Computed values

DFT-r2SCAN gives SrTb₂S₄ in No. 62 an electron effective mass m* of 0.55 m0.
r²SCAN+rVV10 gives CsYMgSe₃ in No. 63 an electron effective mass m* of 0.70 m0.
r²SCAN+U gives ordered Cd₀.₅Zn₀.₅NiF₄ in No. 65 an electron effective mass m* of 0.49 m0.
DFT-r2SCAN predicts that TlIn(CO₃)₂ in No. 15 has an electron effective mass m* of 1.80 m0.